Calculated properties

SevenNet-l3i5+D3(BJ) (machine-learned potential) predicts that InAlO$_{3}$ in R3c, no. 161 has a shear modulus (Hill average) of 97.27 GPa, a Young's modulus (Hill average) of 245.9 GPa, an elastic constant C11 of 363.2 GPa, an elastic constant C12 of 151.6 GPa, an elastic constant C13 of 86.83 GPa and an elastic constant C33 of 240.1 GPa.
MACE-MPA-0 (machine-learned potential) predicts that Hf$_{2}$Ta$_{2}$VC$_{5}$ in R3m, no. 160 has a shear modulus (Hill average) of 211.9 GPa, a Young's modulus (Hill average) of 520.4 GPa, an elastic constant C11 of 591.8 GPa, an elastic constant C12 of 169.2 GPa, an elastic constant C13 of 193.8 GPa and an elastic constant C33 of 573.1 GPa.
PET-OMat-S (machine-learned potential) gives ordered In$_{0.5}$Ga$_{0.25}$Al$_{0.25}$Sb in P$\bar{4}$m2, no. 115 a shear modulus (Hill average) of 21.73 GPa, a Young's modulus (Hill average) of 55.38 GPa, an elastic constant C11 of 74.42 GPa, an elastic constant C12 of 17.76 GPa, an elastic constant C13 of 31.39 GPa and an elastic constant C33 of 58.61 GPa.
PET-OMat-S (machine-learned potential) predicts that ordered W$_{0.5}$Mo$_{0.5}$GeSi in Amm2, no. 38 has a shear modulus (Hill average) of 137.3 GPa and a Young's modulus (Hill average) of 328.6 GPa.
PET-MAD-S 1.6 (machine-learned potential) gives TaNbAs2P2 in Cm a shear modulus (Hill average) of 84.75 GPa, a Young's modulus (Hill average) of 208.1 GPa, a highest zone-centre vibration of the computed cell of 387.7 cm⁻¹ and an energy of mixing from NbAsP and TaAsP in the Cm structure of -0.852 meV/atom.
MACE-MPA-0+D3(BJ) (machine-learned potential) predicts that ordered In$_{0.75}$Ga$_{0.25}$Se in Pm, no. 6 has a shear modulus (Hill average) of 15.86 GPa, a Young's modulus (Hill average) of 40.14 GPa and a Poisson's ratio (Hill average) of 0.266.
DFT (PBEsol) gives ordered NaMgSb$_{0.25}$P$_{0.75}$ in Cm, no. 8 a shear modulus (Hill average) of 15.70 GPa, a Young's modulus (Hill average) of 39.15 GPa, a highest zone-centre vibration of the computed cell of 378.9 cm⁻¹, an energy of mixing from NaMgP and NaMgSb in the P63mc structure of 19.51 meV/atom, a Poisson's ratio (Hill average) of 0.247 and a longitudinal speed of sound in a polycrystal of 4.676 km/s.
MACE-MPA-0 (machine-learned potential) predicts that ordered In$_{0.625}$Ga$_{0.375}$P$_{0.5}$Sb$_{0.5}$ in Pm, no. 6 has a shear modulus (Hill average) of 23.18 GPa, a Young's modulus (Hill average) of 60.75 GPa, a highest zone-centre vibration of the computed cell of 327.1 cm⁻¹, an energy of mixing from In2PSb and Ga2PSb in the R3m structure of 2.294 meV/atom, a Poisson's ratio (Hill average) of 0.311 and a Vickers hardness (empirical estimate) of 3.500 GPa.